Task: estimate the r²SCAN result for an In atom (bonded to 5 O and 1 H; to 6 O without the defect; 2.31 Å from the defect) at an O vacancy holding one H (charge +1; as H on metal; the missing O was bonded to 3 In and 1 Zn; nearest metals In at 2.0 Å, Zn at 2.5 Å, In at 2.6 Å, In at 2.8 Å and In at 3.0 Å) in amorphous In-Zn mixed oxide with a molar In-to-Zn ratio of 5:1 (remark: such values missed their lab check, which had only other elements; a learned potential made the glass; the sign means little, as η is near 1).
Answer: C_Q (e²qQ/h) of ¹¹⁵In 154 MHz and quadrupolar asymmetry parameter η_Q 0.98

Task: estimate the PBEsol + a Boltzmann size-effect model result for LuPdAl [P-62m, #189] ((11-20) single crystal, transport along [0001], fully diffuse surface scattering (p = 0)) (remark: not checked against measurements; its bulk resistivity comes from a calculation that missed its lab check; the lattice has imaginary phonons at 295 K in one or more functionals).
Answer: line resistivity at 295 K (5 nm CD, aspect ratio 1) 22.3 μΩ·cm, line resistivity at 295 K (10 nm CD, aspect ratio 1) 19.5 μΩ·cm and line resistivity at 295 K (20 nm CD, aspect ratio 1) 18.1 μΩ·cm

Task: estimate the r²SCAN result for an O atom (bonded to 2 In and 2 Zn; 4.00 Å from the defect) at an O vacancy (charge +2; the missing O was bonded to 1 Ga and 3 Zn; nearest metals Zn at 2.2 Å, Ga at 2.5 Å, Zn at 2.6 Å, Zn at 2.7 Å and Zn at 3.4 Å) in amorphous In-Ga-Zn oxide (In:Ga:Zn = 1:3:6) (remark: not checked against measurements; a learned potential made the glass; without the cell's charged background, about 0.2 eV higher per unit of positive charge; with the core hole its sign may differ).
Answer: O 1s binding energy shift in the initial-state approximation, relative to the O mean in the pristine film 0.06 eV and initial-state O 1s core-level binding energy shift relative to the same atom in the defect-free structure 0.14 eV

Task: estimate the HSE06 + Boltzmann transport with a constant mean free path result for Mo2SbS2 [P2_1/m, #11] (relaxed using the r2SCAN functional, b the shortest axis and c the longest) (remark: not checked against measurements).
Answer: relative resistivity change in a transverse magnetic field (orbital effect, averaged over three axes, B times mean free path of 100 T nm) 0.66 %, relative resistivity change in a transverse magnetic field (orbital effect, averaged over three axes, B times mean free path of 1000 T nm) 30 %, relative resistivity change from orbital motion in a longitudinal magnetic field, averaged over three axes at Bℓ = 100 T nm 0.39 % and relative resistivity change from orbital motion in a longitudinal magnetic field, averaged over three axes at Bℓ = 1000 T nm 14 %

Task: estimate the r2SCAN-D4//ωB97X-D3(BJ) result for the reaction Se(SiH3)2(g) + e⁻ → Se(SiH3)(g) + SiH3⁺(g) + 2e⁻ (remark: not checked against measurements).
Answer: thermochemical threshold E_th(0 K) 11.46 eV

Q: What does ωB97X-D3(BJ) give for gaseous SnCl2(py)⁺ (doublet, cation of: dichloro(pyridine)tin)?
A: The zero-point energy E_ZP is 2.570 eV.

Q: What does LAK on r2SCAN geometries give for an O atom (bonded to 4 In; 3.22 Å from the defect) at an O vacancy (charge 0; the missing O was bonded to 3 In and 1 Zn; nearest metals Zn at 1.9 Å, In at 2.0 Å, In at 2.1 Å, In at 2.3 Å and In at 3.7 Å) in amorphous In-Ga-Zn oxide (In:Ga:Zn = 4:1:1) (remark: such values missed their lab check; a learned potential made the glass; it may ionize in a larger cell)?
A: The oxygen-17 quadrupolar coupling C_Q is -1.10 MHz.

Q: What does rev-vdW-DF2//r2SCAN+rVV10 give for the reaction HfCpCl3 → Hf(C5H5)Cl2* + Cl* (HfCpCl3 = trichloro(cyclopentadienyl)hafnium) at a full inhibitor layer of acetylacetone (enol) (bound by Hacac → C5H7O2* + ½ H2; 2.5 per nm²), less one molecule per cell, on bare Ru(0001) (1.57 nm² cell) (remark: not checked against measurements; an unconfirmed saddle; the inhibitors move aside, over an unknown barrier)?
A: The E_TS relative to the separated reactants is -0.79 eV, the E_a from the adsorbed state is 0.29 eV and the inhibitor-induced shift in transition-state energy (inhibited minus uninhibited surface, each at its best site) is 1.60 eV.

Task: estimate the r2SCAN with HSE06 band edges result for Si on O's site in HfZrO4 [Cmmm] (on the 4g site with 1 Hf + 2 Zr neighbours at a mean 2.10 Å, in the growth that favours it most, with chemical potentials relative to the elements of -0.02 eV for Si and -4.64 eV for O) (remark: the host itself is unstable; the chemical potentials are unsure; not checked against measurements).
Answer: formation energy at the VBM for charge state -2 13.74 eV, formation energy at the VBM for charge state -3 18.29 eV and formation energy at the VBM for charge state -4 23.02 eV

Task: estimate the DD-PBE0 result for Cu substituting for Si at the Σ5 (210)[001] symmetric tilt grain boundary in diamond-cubic Si (charge state 0, single solute atom in a 0.99 nm² boundary cell) (remark: not checked against measurements).
Answer: energy change on moving the solute from a substitutional site in bulk Si to the most stable segregation site -0.85 eV

Q: What does r²SCAN give for B at a vacancy trap site in Rh [Fm-3m, #225] (B coordinated by 5 Rh)?
A: The B vibrational energy ħω (lowest of three modes, frozen host lattice) is 33 meV, the second-lowest of the three local vibrational mode energies of B (host atoms fixed) is 68 meV and the energy of the highest of the three local vibrational modes of B in a frozen host lattice is 68 meV.

Q: What does LAK on r2SCAN geometries give for an O atom (of a hydroxyl; neighbours Ga at 1.95 Å (which has 5 O), Zn at 2.03 Å (5 O), In at 2.26 Å (5 O); H at 1.009 Å; 1.01 Å from the defect) at an O vacancy holding two H (charge +2; as one H on metal and a hydroxyl; the missing O was bonded to 2 In, 1 Ga and 1 Zn; nearest metals Ga at 2.0 Å, In at 2.2 Å, Zn at 2.5 Å, In at 2.5 Å and Zn at 3.2 Å) in amorphous InGaZnO4 (remark: such values missed their lab check; a learned potential made the glass)?
A: The oxygen-17 quadrupolar coupling C_Q is -4.25 MHz and the quadrupolar asymmetry parameter η_Q is 0.36.

Task: estimate the r²SCAN result for Ge substituting for Al at the unstable stacking fault for 1/6[11-2] slip on (111) in Al [Fm-3m, #225] (remark: not checked against measurements).
Answer: ΔE_seg (site adjacent to the fault plane, nearest position, negative = segregation favored) -0.113 eV and Δγ per 1% of sites (dilute random solution estimate) -6.4 mJ/m²

Q: What does RPBE//r2SCAN+rVV10 give for the removal of one surface atom as NH3(g) on initially bare (10-10)-oriented AlN after a surface uptake of 6.5 × 10¹⁴ HBr/cm² (surface area of 0.93 nm² per cell) (remark: not checked against measurements; an upper bound)?
A: The E_rem, lowest value among the sites found, any ligands sourced from the surface is 2.78 eV.

Q: What does r2SCAN-D4//ωB97X-D3(BJ) give for gaseous TaCl(OH)⁺ (triplet, cation of: chloro(hydroxo)tantalum) (remark: the singlet is spin-contaminated, so the true gap is probably about twice this)?
A: The singlet–triplet splitting ΔE_ST (singlet minus triplet, no ZPE) is 0.15 eV.

Task: estimate the transition-state theory on HSE06-D3(BJ)//r2SCAN+rVV10 result for the reaction O-H* + MoO2Cl2 → O-MoO2Cl* + HCl at a full inhibitor layer of bis(dimethylamino)dimethylsilane (bound by SiMe2(NMe2)2 + H* → SiC4H12N* + C2H7N; 3.1 per nm²) on amorphous Ta2O5 with 4.7 OH per nm² (1.27 nm² cell, gas at 10 Pa) (remark: not checked against measurements; an unconfirmed saddle; one patch of a glass that a learned potential made; the separated products may be too high; the slab has a lower form; with estimated vibrations).
Answer: log10(r_net / s⁻¹) per site at 250 °C, competing reactions neglected -5.1, log10(r_net / s⁻¹) per site at 400 °C, competing reactions neglected -4.2 and log10(r_net / s⁻¹) per site at 550 °C, competing reactions neglected -3.6

Task: estimate the a collision-limit estimate on PBE0-D3(BJ) result for the gas-phase reaction Sn(GeH3)Cl3 → SnCl3 + GeH3 (remark: not checked against measurements).
Answer: maximum possible log10 k∞ at 200 °C, k∞ in s⁻¹ -9.4, maximum possible log10 k∞ at 300 °C, k∞ in s⁻¹ -4.5 and maximum possible log10 k∞ at 400 °C, k∞ in s⁻¹ -1.1

Q: What does PW6B95-D3(BJ)//ωB97X-D3(BJ) give for the gas-phase formation of GeH3Cl and SiH3Cl from GeH4 and SiH2Cl2 via ligand exchange (remark: not checked against measurements)?
A: The activation enthalpy ΔH‡ at 298 K for the singlet pathway from isolated reactants is 173.9 kJ/mol.

Q: What does r2SCAN+rVV10 give for SiH4/GaN(10-10), clean surface (molecular adsorption, coverage 1.01 nm⁻²) (remark: at best metastable, as a reacted form is lower in r2SCAN+rVV10)?
A: The q_ads (Bader, net) is 0.03 e and the vacuum level shift ΔE_vac due to adsorption is -0.32 eV.

Task: estimate the HSE06 on r2SCAN+rVV10 geometries result for polar orthorhombic (Pca21) Hf0.5Zr0.5O2 with Mg on 3.12% of the cation sites and compensating vacancies on 1.56% of the O sites (clamped to the polar phase's (001) plane at 0% biaxial strain, in its own lowest orientation, one quasi-random Zr16Hf15MgO63 cell) (remark: not checked against measurements).
Answer: film energy relative to the polar orthorhombic phase (Pca2_1) film 0.0 meV per formula unit

Task: estimate the RPBE + transition-state theory with a kT/h prefactor result for an O vacancy near the interface of amorphous Al2O3 on bixbyite In2O3(001) (2.4 Å into the bixbyite In2O3 from interface 1, total charge 0, reaction: the O vacancy + H2 → 2 H on its cations) (remark: one path at one site in one model; the products have a lower arrangement; not checked against measurements).
Answer: log10(k_reverse [s⁻¹]) at 125 °C, incl. ZPE -1.1 and log10(k_reverse [s⁻¹]) at 400 °C, incl. ZPE 4.9

Task: estimate the rev-vdW-DF2 result for CH2CCHCCH on Al-terminated RuAl(100) (remark: this method missed its lab check on binding energies).
Answer: harmonic Gibbs free energy of adsorption at 10 Pa and 200 °C -1.53 eV, harmonic Gibbs free energy of adsorption at 10 Pa and 300 °C -1.20 eV and harmonic Gibbs free energy of adsorption at 10 Pa and 400 °C -0.88 eV

Q: What does harmonic transition-state theory on rev-vdW-DF2 give for cleavage of hydrogen from surface-bound CHOH, with HCO and H both staying adsorbed, on C54-TiSi2(111) terminated by silicon (remark: this method missed its lab check on barriers)?
A: The log10 k_fwd (s⁻¹) at 200 °C is 9.2, the log10 k_fwd (s⁻¹) at 300 °C is 9.9, the log10 k_fwd (s⁻¹) at 400 °C is 10.4 and the log10 of the reverse rate constant in s⁻¹ at 300 °C, per site at unit coverages is 2.4.

Q: What does r²SCAN give for a Ti dopant on a Ga site (Ti_{Ga}) in cubic GaP?
A: The QTAIM charge of the Ti atom with the defect in the +1 charge state is 1.64 e, the QTAIM charge of the Ti atom with the defect in the 0 charge state is 1.52 e and the QTAIM charge of the Ti atom with the defect in the -1 charge state is 1.35 e.